Simulation summary

Task: estimate the r2SCAN result for FeSb2 (space group I4/mcm).
Answer: mean net atomic charge of Fe from Bader analysis 0.29 e and mean net atomic charge of Sb from Bader analysis -0.14 e

Task: estimate the r2SCAN result for Mg₂PdZn₂ intermetallic (space group C2/c).
Answer: mean net atomic charge of Mg from Bader analysis 1.55 e, mean net atomic charge of Pd from Bader analysis -1.79 e and mean net atomic charge of Zn from Bader analysis -0.65 e

Task: estimate the r2SCAN result for Ge1 Li2 Ra1 S4 (space group I4̄2m).
Answer: mean net atomic charge of Li from Bader analysis 0.90 e, mean net atomic charge of Ra from Bader analysis 1.54 e, mean net atomic charge of Ge from Bader analysis 1.46 e and mean net atomic charge of S from Bader analysis -1.20 e

Task: estimate the r2SCAN result for Ce1 P1 S1 (space group Pnma).
Answer: mean net atomic charge of Ce from Bader analysis 1.80 e, mean net atomic charge of P from Bader analysis -0.55 e and mean net atomic charge of S from Bader analysis -1.25 e